When the (11-1) surface of GeSi2S6 (C2/c) (ending in S over S and SiS, from the bulk band edges) is calculated with DFT (r2SCAN), the electron affinity is 4.23 eV. When Cu1 F6 Ge1(111) surface (P1̄) (outermost layer F, subsurface 2 F, from the bulk band edges) is calculated with DFT (r2SCAN), the electron affinity is 6.90 eV. We ran DFT (r2SCAN) on Cu1 Lu1 O2(011̄5) surface (R3̄m) (outermost layer half a layer of Cu, subsurface LuO₂, from the bulk band edges) and found that its electron affinity is 1.84 eV. We ran DFT (r2SCAN) on Cu2 Fe2 O5 Se2 Sr3(001) surface (I4/mmm) (outermost layer half a layer of Cu, subsurface Se, from the bulk band edges) and found that its electron affinity is 4.31 eV. When Cs2 Te2(110) surface (Pbam) (outermost layer Cs, subsurface Te, from the bulk band edges) is calculated with r2SCAN+rVV10, the electron affinity is 1.12 eV. We ran DFT (r2SCAN) on Gd5 O24 Y11(001) surface (P1) (outermost layer O, subsurface YO, O and Y₂O, from the bulk band edges) and found that its electron affinity is 0.81 eV. When the (100) surface of K2NaTlO3 (P21/c) (ending in K over Na, from the bulk band edges) is calculated with DFT (r2SCAN), the electron affinity is 1.70 eV. When Ni4 Sb4 Ti3(110) surface (I4̄2m) (outermost layer TiNi₂Sb₂, subsurface Ni, from the bulk band edges) is calculated with DFT (r2SCAN), the electron affinity is 3.98 eV. When the (11-22) surface of BaCa(CO3)2 (P321) (ending in O over O, O and Ba3C2O4, from the bulk band edges) is calculated with DFT (r2SCAN), the electron affinity is 0.89 eV. When the (001) surface of NaY(PO4)F (C2/m) (ending in half a plane of Na2O2 over PO, from the bulk band edges) is calculated with DFT (r2SCAN), the electron affinity is 0.49 eV. When the (210) surface of In3GaP4 (P-43m) (ending in P over 2 In, from the bulk band edges) is calculated with hybrid DFT (HSE06), the electron affinity is 3.68 eV. When Ba12 Cl5 F19(101̄0) surface (P6̄2m) (outermost layer F, subsurface Ba, from the bulk band edges) is calculated with DFT (r2SCAN), the electron affinity is -0.02 eV. When Ag1 C2 O6 Y1(111̄) surface (C2/c) (outermost layer O, subsurface CO, O, Ag, O and YCO₂, from the bulk band edges) is calculated with hybrid DFT (HSE06), the electron affinity is 4.26 eV. We ran hybrid DFT (HSE06) on Ba1 Co1 O6 Te1(001) surface (C2) (outermost layer half a layer of Ba, subsurface 3 O, from the bulk band edges) and found that its electron affinity is 1.61 eV. We ran r2SCAN+U on the (0001) surface plane of škáchaite (CaCo(CO₃)₂) (outermost layer half a layer of Co, subsurface CO₃, from the bulk band edges) and found that its electron affinity is 2.89 eV. When Ba2 Mg2 P3(100) surface (C2/m) (outermost layer Ba, subsurface P, from the bulk band edges) is calculated with r2SCAN+rVV10, the electron affinity is 1.35 eV. When triclinic Ag₂Mo₂O₇(001) surface (outermost layer Ag, subsurface O, from the bulk band edges) is calculated with DFT (r2SCAN), the electron affinity is 3.96 eV. When Dy1 Li1 O12 P4(001) surface (C2/c) (outermost layer half a layer of O, subsurface O, half a layer of O and P, from the bulk band edges) is calculated with DFT (r2SCAN) (remark: 4f levels left out), the electron affinity is 3.21 eV. We ran hybrid DFT (HSE06) on As1 Ca1 P1 Sr1 Zn1(100) surface (Cmc2₁) (outermost layer As1 Ca1 P1 Sr1 Zn1, subsurface As1 Ca1 P1 Sr1 Zn1, from the bulk band edges) and found that its electron affinity is 2.64 eV. We ran hybrid DFT (HSE06) on O3 Se1 Sr1(101̄) surface (P2₁/m) (outermost layer Se, subsurface 2 O, from the bulk band edges) and found that its electron affinity is 1.62 eV. We ran hybrid DFT (HSE06) on Fe2 Na4 O5(102̄) surface (P2₁/c) (outermost layer O, subsurface Na₂FeO, from the bulk band edges) and found that its electron affinity is 1.43 eV. We ran hybrid DFT (HSE06) on Al2 O4 Pb1(010) surface (Ama2) (outermost layer Pb, subsurface 2 O, from the bulk band edges) and found that its electron affinity is 1.39 eV. We ran DFT (r2SCAN) on Cu2 Mg1 O8 P2(100) surface (P1) (outermost layer half a layer of Cu, subsurface O, O and Cu, from the bulk band edges) and found that its electron affinity is 5.29 eV. When the (010) surface of FeAsS (P21/c) (ending in AsS over Fe, from the bulk band edges) is calculated with DFT (r2SCAN), the electron affinity is 4.57 eV.